[r2SCAN meta-GGA] zircon (ZrSiO4), substitutional barium on the silicon site (Ba_Si): shortest Ba–O bond length, q = -1 = 2.13 Å, off-centre displacement of the Ba atom at charge -1 = 0.93 Å, shortest Ba–O bond length, q = -2 = 2.27 Å, off-centre displacement of the Ba atom at charge -2 = 1.00 Å